SCAN run on CsNiCl3-type CsCdBr3, Sb_Cd, sublattice concentration 1/6 (remark: doubtful: it includes the strain energy of another functional's geometry) finished: substitution energy = 3.18 eV
LDA run on Ba2SrWO6 (space group R-3), neutral W_Ba, relative to the pure elements, supercell of 30 atoms (remark: doubtful: it includes the strain energy of another functional's geometry) finished: E_f = 7.20 eV
PBE run on (010) MoPAs surface (space group Cmc21), 11.6 Å thick film finished: calculated VBM–CBM gap = 0.00 eV
PBEsol run on (010) TaNbO5 surface (space group P21/m), 3.8 Å thick film finished: average nearest-neighbor distance ⟨dNN⟩ = 1.856 angstrom, slab thickness between the outermost nuclei = 2.235 angstrom, shortest interatomic distance d_min = 1.809 angstrom
r2SCAN run on CuPt-ordered InGaAs2 (space group R3m), neutral As_In, relative to the pure elements, supercell of 28 atoms (remark: doubtful: it includes the strain energy of another functional's geometry) finished: E_f = 1.95 eV
PBE run on HfMoP2 (space group Imm2) finished: E_f = -0.94 eV per atom
PBEsol run on Mg2Ag (space group I4/mmm) finished: E_f = -0.17 eV per atom
HSE03 run on In4GaP3As2 (space group Cm) finished: calculated largest energy gap near the Fermi level = 0.465 eV, calculated energy of the lowest unoccupied state relative to the highest occupied state = 0.465 eV
PBE run on Al2PAs (space group R3m), neutral As-on-P antisite, 28-atom cell, from the pure elements finished: E_f = 0.26 eV
optB88-vdW run on Ta (space group Im-3m), (110) surface, 13.9 Å film finished: N(E) within ~0.2 eV of EF = 1.268 states/eV per atom
PBEsol run on In4As3Sb (space group P-43m) finished: Hill-averaged shear modulus GH = 23.61 GPa, Young's modulus (Voigt–Reuss–Hill average) = 61.42 GPa, elastic stiffness coefficient c11 = 72.32 GPa, elastic stiffness coefficient c12 = 40.93 GPa, elastic stiffness coefficient c44 = 31.04 GPa, Poisson's ratio (Voigt–Reuss–Hill average) = 0.301
PBEsol run on InAl2N3 (space group P3m1), O_N (site 4 of 6), sublattice concentration 1/18 finished: calculated largest energy gap near the Fermi level = 0.505 eV, calculated energy of the lowest unoccupied state relative to the highest occupied state = 0.000 eV
r2SCAN run on (110) ScInN2 surface (space group P4/mmm), 11.4 Å thick film finished: electron affinity (EA) = 3.44 eV
PBEsol run on (010) InGaAlP3 surface (space group Imm2), 5.9 Å thick film finished: average nearest-neighbor distance ⟨dNN⟩ = 2.389 angstrom, slab thickness between the outermost nuclei = 4.503 angstrom, shortest interatomic distance d_min = 2.340 angstrom
PBE+D3(BJ) run on TaNbWSe4S2 (space group Cm) finished: mean atomic volume = 19.9 Å3/atom
PBEsol run on GaAl2P2N (space group Imm2) finished: calculated minimum direct energy gap = 0.760 eV
PBE+D3(BJ) run on SnSSe (space group P3m1), sheet, 1-layer-thick film (remark: doubtful) finished: electron affinity (EA) = 5.05 eV
LDA run on Au2Ag (space group P-3m1) (remark: doubtful: it includes the strain energy of another functional's geometry) finished: E_f = -0.03 eV per atom
HSE06+D3(BJ) run on rock-salt SrTe (space group Fm-3m), (110) surface, 4.7 Å film finished: ionization energy = 5.11 eV
r2SCAN run on Sn6Al2Si13Ge21 (space group Cm), close pair finished: pair binding energy (negative = bound) = 0.405 eV
SevenNet-0 (machine-learned potential) run on (10-10) ScHf2C3 surface (space group P-3m1), 11.3 Å thick film finished: E_surf = 3.37 J m⁻²
PBEsol+D3 run on Cu3Bi2 (space group P-3m1), sheet, 1-layer-thick film finished: work function Φ = 4.46 eV
SevenNet-l3i5 (machine-learned potential) run on SnSi2GeO8 (space group C2) finished: bulk elastic modulus = 14 GPa
optB86b-vdW run on L12 Ag3In, Cd_In, sublattice concentration 1/8 (remark: doubtful: it includes the strain energy of another functional's geometry) finished: substitution energy = -0.16 eV
LDA+U run on Rb2NaAgTi2O6 (space group C2) finished: conduction-band effective mass = 0.86 m_e
PW91 run on CuO (space group P42/mmc), (101) surface, 7.7 Å film finished: N(E) within ~0.2 eV of EF = 0.695 states/eV per atom
PBEsol run on (100) YMnSi surface (space group P4/nmm), 7.8 Å thick film finished: work function Φ = 3.46 eV
PBE run on Sc3In2AlN6 (space group C2/m), (100) surface, 6.8 Å film finished: average nearest-neighbor distance ⟨dNN⟩ = 2.158 angstrom, slab thickness between the outermost nuclei = 4.476 angstrom, shortest interatomic distance d_min = 2.080 angstrom
LAK run on Pt, Ga_Pt, sublattice concentration 1/27 (remark: doubtful) finished: N(E) within ~0.4 eV of EF = 1.324 states/eV per atom
PBEsol run on Ga2AlInO6 (space group R3), neutral H_i, relative to the pure elements, supercell of 40 atoms finished: E_f = 1.95 eV
r2SCAN run on LaY3Zr4O14 (space group R-3m) finished: volumetric mass density = 5.578 g/cm^3, average nearest-neighbor distance ⟨dNN⟩ = 2.140 angstrom, cell parameter a = 7.484 angstrom, cell length c = 18.31 angstrom, avg. distance from La to its 8 NNs = 2.521 angstrom, avg. distance from Y to its 8 NNs = 2.462 angstrom
PBEsol run on WMo2 (space group I4/mmm), Nb_W, sublattice concentration 1/9 finished: cell parameter a = 3.139 angstrom, cell length c = 9.423 angstrom, ⟨dNN⟩ (dopant site, 8-fold coordination) = 2.734 angstrom, volume change per atom = 0.402 %